DFT results

compound, symmetry, method, G [GPa], Young's modulus of elasticity [GPa], measured
Bi₆Cu₅O₁₂, P1̄, DFT-PBEsol, 22, 58, -
ScZrMnAl₃, P6₃mc, DFT (r2SCAN), 82, 194, -
TiRuO₃, R3̄, r2SCAN+U+rVV10, 81, 218, -
RbPt₂Zn₃, Cmcm, DFT (r2SCAN), 25, 68, -
CsLa₄Ta₅W₃O₂₈, P1, DFT (r2SCAN), 25, 57, -
boron oxide, Pc, DFT (r2SCAN), 10, 26, "B2O3 (amorphous): shear modulus 6.4 GPa (solid-like (unrelaxed) modulus of the glass), Young's modulus 17 GPa"
ZnCoS₂, I4̄2d, r2SCAN+rVV10, 35, 91, -
LiMgSn₂Ta₃WO₁₆, Cmm2, DFT (r2SCAN), 86, 218, -
NiGa₃V₄O₁₆, P1̄, r2SCAN+U, 61, 153, -
Hf₄NbC₄N, Cm, DFT (r2SCAN), 205, 488, -
RhGeO4, Cmmm, DFT (r2SCAN), 115, 299, -
BaCa2Ru4Si4, I4mm, DFT (r2SCAN), 32, 74, -
Zn₃Se₂S, P3m1, r2SCAN+rVV10, 31, 82, -
TlLu₇Ge₄O₂₀, P1̄, DFT (r2SCAN), 46, 120, -
Na₂CoTeO₆, R3, r2SCAN+U, 47, 120, -
La₁₆Rh₁₅In₈B, Imm2, DFT-PBEsol, 27, 73, -